At the r2SCAN level, monoclinic Ti₈CN₃ (C2/m) (remark: the magnetic order is undecided) shows a magnetic moment of 0.19 Bohr magnetons per atom. At the r2SCAN level, rhombohedral TlNiAsO₄ (R-3) shows a magnetic moment of 0.00 Bohr magnetons per atom. According to r2SCAN, α-magnesium silver antimonide has a magnetic moment of 0.00 Bohr magnetons per atom. At the r2SCAN+U level, rhombohedral GaCrO₃ (R-3) shows a magnetic moment of 0.00 Bohr magnetons per atom. At the r2SCAN level, trigonal Ir₂Au (P-3m1) shows a magnetic moment of 0.00 Bohr magnetons per atom. At the HSE06+D3 level, GeBrF3 (Cmc21) shows a magnetic moment of 0.00 Bohr magnetons per atom. At the r2SCAN+rVV10 level, chalcopyrite copper aluminum disulfide (I-42d) shows a magnetic moment of 0.00 Bohr magnetons per atom. At the r2SCAN+rVV10 level, As2O5 (P41212) shows a magnetic moment of 0.00 Bohr magnetons per atom.